Calculated properties

[PBE] Ta₂NbAl₉ (C2/m), neutral Al-site vacancy (site 2 of 4), supercell size: 24 atoms, reference: pure elements (remark: doubtful: it includes the strain energy of another functional's geometry): defect formation energy = 2.5 eV
[PBEsol] LaNi₂Ge₂ (I4/mmm), Ni-site Fe, 1 in every 10 substituted: lattice constant a = 4.153 Å, lattice constant c = 9.808 Å, mean distance from the doped site to its 4 nearest neighbours = 2.376 Å, change in volume per atom = 0.177 %
[PBEsol] zinc-blende cadmium oxide: energy of formation = -1.0 eV per atom [experiment: CdO (fcc, Fm-3m): formation enthalpy -258.2 kJ/mol (298 K)]
[PBE] Pb₂Ge₅Si₅ (P3m1), Pb-site Sb (site 2 of 2), 1 in every 6 substituted: density of states within about 0.4 eV of the Fermi level = 0.154 states/eV per atom